At the HSE06 on r2SCAN+rVV10 geometries level, antipolar orthorhombic (Pbca) HfO2 doped with 6.25 cat.% Sc, charge-compensated by oxygen vacancies on 1.56% of the O sites (polar-phase (111) in-plane lattice, ε_∥ = +3%, this phase in its lowest-energy epitaxial orientation, single quasirandom Hf30Sc2O63 supercell) (remark: not checked against measurements) shows a top of the occupied states relative to that of the polar orthorhombic Pca2_1 film, anion-aligned of -0.05 eV and a conduction band minimum relative to that of the polar Pca21 film (aligned at the anions) of -0.16 eV. According to RPBE//rev-vdW-DF2, Br elimination from adsorbed SiBr3N(CH3)2 to adsorbed SiBr2N(CH3)2 on Si-terminated ZrSi2(021) (lattice axes c < a < b) has a transition-state energy relative to the gas-phase reactant of 0.93 eV. According to LAK on r2SCAN geometries, 2H-CdSe (P6₃mc) with Br substituting for 1.39% of the Se, 2.4×10²⁰ cm⁻³ (ordered neutral dopants, r2SCAN+rVV10 lattice parameters of the pristine host, spin-orbit coupling neglected) (remark: the same calculation in HSE06 missed its lab check) has an E_F − E_VBM of 2.194 eV, an upward shift of the absorption onset energy of 0.814 eV, an electron optical mass of 0.271 mₑ and an ω_p (unscreened) of 1.12 eV. At the RPBE level, diffusion of the pair of substitutional Cl and a vacancy on Al sites along the Σ5 (310)[001] symmetric tilt grain boundary in L12 Al3Sc (remark: not checked against measurements) shows a defect segregation energy, E_seg, from the Al3Sc bulk to the boundary (negative for attraction) of -2.11 eV. According to rev-vdW-DF2, cyclo[CH(SiCl3)CHCHCHCH] adsorbed on Si/Ti-terminated C54-TiSi2(131) (axes a < b < c) (remark: this method missed its lab check; some starts fell apart, so it may be short-lived) has a chemisorption or physisorption energy (negative if bound) of -1.90 eV and a ΔE_form (ref. HCl(g), SiH4(g), CH4(g), H2(g)) of 1.54 eV. According to RPBE, oxygen atom occupying an interstitial hole at the Σ3 (112)[1-10] symmetric tilt CSL boundary in CsCl-structure IrAl (Γ = 1/0.88 atoms/nm²) (remark: not checked against measurements) has an E_seg,min (bulk interstitial reference in IrAl, negative = bound) of -1.60 eV. At the LC-ωPBE-D3(BJ)/SMD//B3LYP-D4 level, H3PO4-mediated Si–N bond cleavage in the SiF3-NHSi(OH)3 cluster model of SiN_x in water (with 3 extra explicit water molecules and 1 M etchant, via an associative route) (remark: this method missed its lab check; the vibrations don't confirm a saddle) shows an activation free energy from the separated reactants to the first transition state (Si–O bond formation) at 25 °C of 25.5 kJ mol⁻¹. According to rev-vdW-DF2, the band of the antisymmetric C-H stretch of CH2 bonded to C and O (3 modes per cell) at the reacting site after the step O-H* + Hf(OEt)4 → O-Hf(OEt)3* + EtOH on hydroxylated (101) face of α-cristobalite SiO2 with 4.9 OH nm⁻² present as single silanols (A_cell = 1.6 nm²) (remark: such values missed their lab check in r2SCAN+rVV10; the product may have lower forms) has an intensity-weighted band centre (harmonic) of 2935 cm^-1. At the LAK with a full core hole on r2SCAN geometries level, an O atom (neighbours Zn at 1.93 Å (which has 4 O), In at 2.05 Å (5 O), In at 2.13 Å (6 O); 3.23 Å from the defect) at an O vacancy (charge +2; the missing O was bonded to 3 Zn; nearest metals Zn at 2.1 Å, Zn at 2.2 Å, Zn at 2.8 Å, Zn at 2.8 Å and Zn at 3.2 Å) in amorphous In-Zn-O with In:Zn = 1:2 (1 eV smearing, energy calibration from the experimental ZnO peak position) (remark: such values missed their lab check; a learned potential made the glass) shows an O K-edge XANES onset energy at σ = 0.25 Mb of 531.24 eV, a centroid energy of the O K-edge absorption spectrum between 528 and 548 eV of 538.52 eV, an O K-edge XAS peak position (1st of 2 peaks) of 532.7 eV and an O K-edge photoabsorption peak location (no. 2 of 2) of 537.7 eV. According to harmonic transition-state theory on rev-vdW-DF2, the step N2H4* + Cl* → NH2NH* + HCl* on Ir(111) with a preadsorbed Cl coverage of 7.8 nm⁻² (lateral cell area: 1.03 nm²) (remark: this method missed its lab check on clean surfaces' barriers; the layer rearranges into a higher form than its reference, and a lower one may exist; the barrier may be too high, as the path starts above the reactants' lowest state; the search may have missed a lower arrangement of the layer) has a base-10 logarithm of the per-site forward rate constant in s⁻¹ at 200 °C and unit coverages of 3.6, a base-10 logarithm of the per-site forward rate constant in s⁻¹ at 300 °C and unit coverages of 5.4 and a base-10 logarithm of the per-site forward rate constant in s⁻¹ at 400 °C and unit coverages of 6.6. According to RPBE on r2SCAN+rVV10 geometries, a shorted capacitor of tetragonal (P4mm) PbZr0.5Ti0.5O3 (001) between V(001) electrodes (17 cation planes thick, ending in (Zr,Ti)O2, ordered alloy, bcc V strained to fit the film, abrupt single-domain model) (remark: the same calculation in r2SCAN+rVV10 missed its lab check; the electrode is strained by up to 5.3%; carriers spilled into the film in r2SCAN+rVV10, so barriers and fields reflect a pinned band edge, not the interface; electrons in the film probably pin an interface's barrier; includes any change in the interface's bonding) has a change in electron Schottky barrier height on polarization reversal (P away from minus toward the electrode) of 0.23 eV. According to r2SCAN with HSE06 band edges, Na incorporated on the Si sublattice in Si2CN4 (silicon carbodiimide nitride) (Aea2) (remark: an unsure finite-size correction) has a ZPL energy for electron capture by the -2 charge state of 3.05 eV, a lattice relaxation energy for electron capture by the -2 charge state of 0.92 eV, an average phonon energy ⟨ħω⟩ for electron trapping at a defect of charge -2 of 102 meV, a lower limit of the Huang-Rhys parameter for electron capture at q = -2 of 9.0, a classical nonradiative multiphonon (NMP) barrier for electron capture in charge state -2 of 1.25 eV and a FWHM at 300 K of the luminescence from electron capture by a centre of charge -2 of 0.73 eV.